With DFT-r2SCAN, we obtain for Zr<sub>5</sub>Ge<sub>4</sub> (P2<sub>1</sub>/c) a shear modulus of 76 GPa and a Young's modulus of 191 GPa.
Calculations on ZnV<sub>2</sub>O<sub>6</sub> (C2/c) with r2SCAN+U+rVV10 yield a shear modulus of 30 GPa and a Young's modulus of 79 GPa.
Calculations on Ni4Pt (I4/m) with DFT-r2SCAN yield a shear modulus of 95 GPa and a Young's modulus of 249 GPa.
Calculations on W<sub>2</sub>CoIr<sub>3</sub> (P2<sub>1</sub>/m) with DFT-r2SCAN yield a shear modulus of 166 GPa and a Young's modulus of 426 GPa.
Calculations on CuAlMo2O8 (P-1) with DFT-r2SCAN yield a shear modulus of 10 GPa and a Young's modulus of 21 GPa.
With DFT-r2SCAN, we obtain for Ti<sub>7</sub>Rh<sub>10</sub>Ga<sub>3</sub> (Cm) a shear modulus of 48 GPa and a Young's modulus of 134 GPa.
Calculations on Y3Hf5N9 (Cm) with DFT-r2SCAN yield a shear modulus of 129 GPa and a Young's modulus of 318 GPa.
With DFT-r2SCAN, we obtain for NaTi2O2N (P-3m1) a shear modulus of 115 GPa and a Young's modulus of 283 GPa.
With DFT-r2SCAN, we obtain for Hf<sub>3</sub>ZrC<sub>3</sub>N (P6<sub>3</sub>mc) a shear modulus of 179 GPa and a Young's modulus of 432 GPa.
Calculations on MnTa<sub>12</sub>Mo<sub>11</sub>O<sub>48</sub> (Fmmm) with r2SCAN+U yield a shear modulus of 87 GPa and a Young's modulus of 231 GPa.
With DFT-r2SCAN, we obtain for V<sub>3</sub>O<sub>7</sub> (Pmma) a shear modulus of 34 GPa and a Young's modulus of 86 GPa.
Calculations on MnFe<sub>2</sub>GaO<sub>6</sub> (P-1) with r2SCAN+U yield a shear modulus of 86 GPa and a Young's modulus of 228 GPa.
With r2SCAN+rVV10, we obtain for TiSeS (P-3m1) a shear modulus of 26 GPa and a Young's modulus of 64 GPa.
With DFT-r2SCAN, we obtain for NaLi<sub>15</sub>O<sub>8</sub> (F-43m) a shear modulus of 60 GPa and a Young's modulus of 145 GPa.
With DFT-PBEsol, we obtain for LaScGe (I4/mmm) a shear modulus of 24 GPa and a Young's modulus of 64 GPa.
With DFT-r2SCAN, we obtain for pyrochlore Gd<sub>2</sub>Ru<sub>2</sub>O<sub>7</sub> a shear modulus of 92 GPa and a Young's modulus of 240 GPa.
Calculations on ZnTi5Nb6O26 (P2/m) with DFT-r2SCAN yield a shear modulus of 60 GPa and a Young's modulus of 162 GPa.
With DFT-r2SCAN, we obtain for TiGe (Pnma) a shear modulus of 78 GPa and a Young's modulus of 197 GPa.
Calculations on RbHf3TiN5 (R3m) with DFT-r2SCAN yield a shear modulus of 108 GPa and a Young's modulus of 271 GPa.
With DFT-r2SCAN, we obtain for In<sub>11</sub>(CN<sub>2</sub>)<sub>3</sub>N<sub>9</sub> (P31m) a shear modulus of 29 GPa and a Young's modulus of 78 GPa.
Calculations on HgSn12Se24 (R-3) with DFT-PBEsol yield a shear modulus of 12 GPa and a Young's modulus of 30 GPa.
With DFT-r2SCAN, we obtain for Cu<sub>2</sub>Ta<sub>3</sub>S<sub>6</sub> (P6<sub>3</sub>/mmc) a shear modulus of 56 GPa and a Young's modulus of 145 GPa.
With r2SCAN+U, we obtain for Mg3CdV4F16 (Imm2) a shear modulus of 34 GPa and a Young's modulus of 92 GPa.
With DFT-r2SCAN, we obtain for Cr<sub>3</sub>Ru<sub>2</sub>InGe (P4/nmm) a shear modulus of 90 GPa and a Young's modulus of 211 GPa.